DFT results

W((CH3)3CN)(N(CH3)2)2 adsorbed on W(110)
functional: rev-vdW-DF2
minimum W-W bond length between adsorbate and surface: 2.47 angstrom
shortest C–W bond length between adsorbate and surface: 2.63 angstrom
shortest N–W bond length between adsorbate and surface: 2.16 angstrom
longest C-C bond length in the adsorbate: 1.54 angstrom
d_max(W-N) within the adsorbate: 2.13 angstrom
d_max(C-N) within the adsorbate: 1.51 angstrom